Computed values

According to PBE+D3(BJ), ordered AlTe0.5Se0.5 (space group #160) has a ΔHf of -0.44 eV atom⁻¹.
According to optB86b-vdW, AgInO2 (space group #123) has a computed band gap Eg of 0.00 eV. In experiments on AgInO2 (α, delafossite, R-3m), the band gap is 1.92 eV.
At the GGA-PBEsol level, Pb2ZrTiO6 (space group #99) (-4.5% (001) biaxial strain, out-of-plane dimension fixed) shows a computed band gap Eg of 2.21 eV.
According to GGA-PBEsol, Nb4AsP3 (space group C2) (+3% uniaxial strain along [010], other dimensions held) has a computed band gap Eg of 0.00 eV.
According to GGA-PBE, SrPbY4O8 (space group Amm2) has an average volume per atom of 15.4 Å^3/atom.
According to DFT-LDA, Ti2NbN3 (space group I4/mmm) (+2.25% biaxial strain in the (001) plane) has an average volume per atom of 9.9 Å^3/atom.
At the GGA-PBE level, GeSb2S4 (space group #119) (P = 3 GPa) shows an average volume per atom of 22.5 Å^3/atom.
At the rev-vdW-DF2 level, TiSn2Se6 (space group #148) shows an average volume per atom of 24.7 Å^3/atom.
At the SevenNet-0 (machine-learned potential) level, ordered PbS0.25Se0.75 (space group #166) ([11-20] axis strained uniaxially by +1%) shows an average volume per atom of 29.4 Å^3/atom.
At the GGA-PBEsol level, Ta2NbN3 (space group #189) (P = 8 GPa) shows an average volume per atom of 10.9 Å^3/atom.
According to optB88-vdW, ZnIn5 (space group #155) (ε_biax = +1% in the (0001) plane) (remark: doubtful) has an energy difference ΔE with respect to the unstrained lattice of 0.917 meV per atom.
According to GGA-PBE, Cr3MnSi4 (space group #146) (ε_biax = +0.8% in the (0001) plane) has an electronic DOS in a window of about ±0.2 eV centered on the Fermi energy of 0.851 states/eV per atom and a spin polarization near the Fermi level of 9.04 %.
According to PBE+D3(BJ), BaZrTe6 (space group Amm2) (-0.75% biaxial strain in the (001) plane) has a computed band gap Eg of 0.00 eV.
According to revPBE, Pb2SnTiO6 (space group #25) has a computed direct gap Eg,dir of 1.986 eV.
According to HSE06 hybrid DFT, ScZnAlO4 (space group #160) (ε_biax = +2% in the (0001) plane) has a computed band gap Eg of 5.05 eV.
At the DFT-LDA level, TaGeC2 (space group #156) (P3m1-ordered, unlike-pair fraction 12%) shows an electronic DOS in a window of about ±0.4 eV centered on the Fermi energy of 0.222 states/eV per atom and a relative energy E_rel (reference: P63mc ordering) of -140.7 meV per atom.